According to r²SCAN+rVV10, MgB (No. 166) has a formation energy of -0.13 eV per atom.

According to r²SCAN+rVV10, CuHg24Cd7Se32 (No. 8) has a formation energy of -0.32 eV per atom.

At the r2SCAN meta-GGA level, lithium zinc arsenide (No. 129) shows a formation energy of -0.55 eV per atom.

According to r2SCAN meta-GGA, Hf8Nb24C31F (No. 221) (no spin) has a formation energy of -0.80 eV per atom.

At the r2SCAN meta-GGA level, rubidium metavanadate (No. 57) shows a formation energy of -2.55 eV per atom.

At the DFT (PBEsol) level, rhodarsenide (Rh2As) shows a formation energy of -0.40 eV per atom.

At the r2SCAN meta-GGA level, Y2GaC (P63/mmc) shows a formation energy of -0.45 eV per atom.

According to DFT (PBEsol), Hf6CN2 (No. 162) has a formation energy of -1.12 eV per atom.

At the r²SCANh level, Sr24W7AsO48 (P-1) shows a formation energy of -2.90 eV per atom.

According to r2SCAN meta-GGA, Y6C2N (No. 12) (no spin) has a formation energy of -0.69 eV per atom.

At the r2SCAN meta-GGA level, MgHf3N4 (No. 221) shows a formation energy of -1.83 eV per atom.

At the HSE06 hybrid DFT level, Fe2P2O7 (P-1) shows a formation energy of -2.15 eV per atom.

At the r2SCAN meta-GGA level, Sr24MnIr7O48 (No. 2) shows a formation energy of -2.32 eV per atom.

At the r2SCAN meta-GGA level, Ho2Co2SnC (No. 71) shows a formation energy of -0.39 eV per atom.

According to r²SCAN+rVV10, Cs3PdBr5 (P4/mbm) has a formation energy of -1.51 eV per atom.

According to r2SCAN meta-GGA, MoRh2 (Cmcm) has a formation energy of -0.23 eV per atom.